crystal & symmetry & case & functional & result \\
\hline
MoRh3Ga2 & P4/mmm & - & LDA & DOS within ~0.2 eV of EF 0.504 states/eV per atom \\
ReB2 & P6_3/mmc & - & LDA (VWN) & DOS within ~0.4 eV of EF 0.369 states/eV per atom \\
ordered Mg0.75Cd0.25O & Pmmm & - & r2SCAN & lattice parameter a 3.057 Å; lattice constant b 4.385 Å; unit-cell parameter c 6.207 Å; density 4.976 g/cm³; mean nearest-neighbour distance 2.119 Å \\
Li2HgTe2 & I4/mmm & - & PBEsol & lowest ω_opt(Γ) (< 0 if imaginary) -38.45 1/cm; strong optical absorption onset E_onset at 10 μm⁻¹ 2.224 eV; R at 589 nm 29.88 %; n at 589 nm 3.365; imaginary refractive index (589 nm) 0.376; n at 193 nm 1.244 \\
RbLaSnBr6 & P312 & +2% biaxial strain in the (11-20) plane, other dimensions held & PET-OMat-S (machine-learned potential) & strain energy per atom 2.091 meV per atom; average in-plane stress (tensile positive) 0.363 GPa \\
YScAuAg & P4mm & - & PBEsol & average volume per atom 20.8 Å³/atom \\
OsB & I4_1md & - & r2SCAN & density 16.10 g/cm³; mean nearest-neighbour distance 2.188 Å; lattice parameter a 2.861 Å; unit-cell parameter c 10.13 Å; average Os-site bond length (6 nearest neighbors) 2.199 Å \\
Y2TiInN & P4/mmm & - & PBEsol & DOS within ~0.2 eV of EF 0.672 states/eV per atom; spin polarisation in the vicinity of the Fermi level 19.57 %; modulus of rigidity (Hill average) 68.36 GPa; polycrystalline Young's modulus (Hill) 168.6 GPa; elastic stiffness constant C11 199.7 GPa; elastic stiffness constant C12 21.56 GPa \\
KCdClBr2 & P2_1/m & on the lattice of RbCdClBr2 & r2SCAN & computed lowest direct band-gap energy E_dir 3.622 eV \\
CsBrF2 & Pnnm & - & HSE06 & computed lowest direct band-gap energy E_dir 5.252 eV \\
Sr3Ga2SnPb & Imm2 & - & HSE06 & compression modulus 37 GPa \\
GaSeF & R3m & at 6 GPa & TM & computed E_gap 2.94 eV \\
InTaO4 & Cmmm & on the lattice of GaTaO4 & HSE06 & lowest ω_opt(Γ) (< 0 if imaginary) -132.7 1/cm \\
ordered Mg0.5Zn0.5BeSe1.5S0.5 & Cm & - & r2SCAN+D3(BJ)-ATM & total (electronic + ionic) dielectric constant 8.1 \\
RuRhZnSn & F-43m & - & r2SCAN & lattice parameter a 6.195 Å; density 10.84 g/cm³; mean nearest-neighbour distance 2.683 Å \\
Gd2MnFe2 & Immm & at 5 GPa & PBEsol & lattice parameter a 3.686 Å; lattice constant b 5.026 Å; unit-cell parameter c 8.788 Å; density 9.815 g/cm³; mean nearest-neighbour distance 2.475 Å; minimum distance from Gd to its nearest neighbors 2.822 Å \\